Calculated properties

trigonal Sn₃S₅Se (P3m1), uniaxially strained by -1.5% along [0001]
functional: SevenNet-l3i5+D3(BJ) (machine-learned potential)
strain energy Es: 0.479 meV per atom
longitudinal stress in uniaxial tension (+) or compression (−): -0.464 GPa

orthorhombic ordered Sn₀.₁₂₅Si₀.₃₇₅Ge₀.₅ (Pmm2)
functional: PET-OMat-S (machine-learned potential)
min. optical phonon freq. at Γ (imag. as negative): 58.41 cm^-1

rhombohedral ZnSiO₃ (R32), uniaxially strained by +1.5% along [112̄0]
functional: GGA-PBEsol
effective mass of electrons: 0.32 mₑ

monoclinic YAlGa₄N₆ (Cm)
functional: SevenNet-l3i5 (machine-learned potential)
incompressibility: 154 GPa

monoclinic Rh₁₁Co₄Zn (P2/m)
functional: GGA-PBE
volume: 14.7 Å³/atom

MoSTe, freestanding sheet, using the HfSTe cell parameters
functional: HSE06
remark: doubtful: this k-mesh is coarse for a metal
work function Φ: 5.30 eV

β-HgS (F-43m)
functional: SevenNet-0 (machine-learned potential)
longitudinal sound velocity vl (polycrystalline): 2.809 km/s
transverse elastic wave velocity in the polycrystal: 1.083 km/s
ΘD (elastic): 121.7 K
lab value: HgS (cinnabar, P3121): longitudinal speed of sound 2.4 km/s, transverse speed of sound 1.27 km/s; HgS (phase not stated): Debye temperature 152 K (calorimetric, extrapolated to 0 K)

InGa3B2As6 (P3m1)
functional: PET-OMAD-S (machine-learned potential)
Hill-averaged shear modulus GH: 39.91 GPa
polycrystalline Young's modulus (Hill): 101.4 GPa
C11: 121.1 GPa
C12: 47.88 GPa
C13: 37.36 GPa
C33: 183.7 GPa

orthorhombic Mn₅NiSnGe (Amm2), uniaxially strained by -1.5% along [001]
functional: MACE-MPA-0 (machine-learned potential)
volume: 13.2 Å³/atom

monoclinic CuCrO₂ (C2/m)
functional: PBE+U
calculated band gap: 1.96 eV
lab value: CuCrO2 (R-3m): band gap 3.2 eV

PdO (F-43m)
functional: MACE-MPA-0 (machine-learned potential)
total-energy difference E − E_P42/mmc: 605.7 meV per atom

rhombohedral ordered InP₀.₅As₀.₅ (R3m), (112̄0) plane strained biaxially by -1.2%
functional: GGA-PBE
volume: 27.6 Å³/atom

AgGaSn (I4mm), +2% biaxial strain in the (001) plane
functional: LDA
remark: doubtful
Fermi-surface average of vF: 10.93 10⁵ m/s

monoclinic SnGe₃S₂Se₂ (Pm)
functional: PBEsol0
calculated band gap: 1.93 eV

monoclinic Sc₃FeBC₃ (Cm)
functional: SevenNet-0 (machine-learned potential)
incompressibility: 154 GPa

SnGeBi4Se8 (C2/m)
functional: GLLB-SC
calculated smallest valence-to-conduction band gap at the same k-point: 0.789 eV